At the PBEsol level, MoTiNb2 (Fm-3m) (remark: without LO-TO splitting) shows a highest zone-center phonon of 239 cm⁻¹.
At the r2SCAN+D3(BJ) level, Sb2S2Se (R-3m) (remark: without LO-TO splitting) shows a highest zone-center phonon of 281 cm⁻¹.